Simulation summary

## a-HfO2 (6.7 OH/nm²), reaction [C6H6N]* + GaCl3 → Cl* + [C6H6N]GaCl2 at a full inhibitor layer of aniline (bound by aniline + OH* → C6H6N* + H2O; 4.2 per nm²), 10 Pa gas pressure, 1.19 nm² cell
transition-state theory on rev-vdW-DF2//r²SCAN+rVV10 results
remark: not checked against measurements; from a constrained structure, not a true saddle; one patch of a glass that a learned potential made; the top may be a constrained point on the way into the layer; with estimated vibrations
Arrhenius activation energy of the reaction from the adsorbed state at 250 °C: 1.03 eV
base-10 logarithm of the unimolecular rate constant from the adsorbed state in s⁻¹ at 250 °C: 3.2
log10 γ (γ = reaction probability per collision) at 250 °C: -6.3

## amorphous SiO2 with 4.1 OH per nm², reaction O-[C3H9Si]* + NiCp2 → O-Ni(C5H5)* + [C3H9Si]C5H5 (NiCp2 = bis(cyclopentadienyl)nickel) at a full inhibitor layer of (dimethylamino)trimethylsilane (bound by SiMe3(NMe2) + H* → SiC3H9* + C2H7N; 2.8 per nm²), less one molecule per cell,, 1.45 nm² cell, gas at 10 Pa
transition-state theory on r²SCAN+rVV10 results
remark: not checked against measurements; a higher saddle may lie on the way; an unconfirmed saddle; includes a rearrangement of the surface; one patch of a glass that a learned potential made; the slab has a lower form; with estimated vibrations
log10(net TOF / s⁻¹) at 150 °C, without competing reactions: -33.1
log10(net TOF / s⁻¹) at 250 °C, without competing reactions: -26.8
log10(net TOF / s⁻¹) at 350 °C, without competing reactions: -22.6

## bare (100) face of TiN, H2 adsorbed on a full inhibitor layer of iodoethane (bound by EtI → C2H5* + I*; 1.7 per nm²), surface cell area 1.78 nm²
rev-vdW-DF2//r²SCAN+rVV10 results
remark: r2SCAN+rVV10 missed its lab check on layers' densities and losses
adsorption energy for molecular (undissociated) adsorption, negative if favorable: -0.23 eV

## bare Cu(111), reaction [C2H3O2]* + HfI4 → I* + [C2H3O2]HfI3* at a full inhibitor layer of acetic acid (bound by AcOH → C2H3O2* + ½ H2; 6.7 per nm²), 1.48 nm² cell, gas at 10 Pa
transition-state theory on r²SCAN+rVV10 results
remark: not checked against measurements; a product has no bond to the surface, and might desorb; from a constrained structure, not a true saddle; the top may be a constrained point on the way into the layer; with estimated vibrations
lg(k_rev/s⁻¹), T = 250 °C: -2.2